interstitial F at the coincidence interface of NiAl(110) with Ta-terminated WC-type TaN(0001), one solute atom per 1.51 nm², matched at 13:20 surface cells, rotated by 16.1°, TaN strained by 1.5% and -0.6% by r²SCAN (remark: not checked against measurements; an idealized interface, with no sites tried inside the TaN; the host has moments that may be an artifact; the conductor would break within itself first) -> E_seg^FS, interstitial solute from bulk NiAl to the NiAl fracture surface (negative = bound) -3.84 eV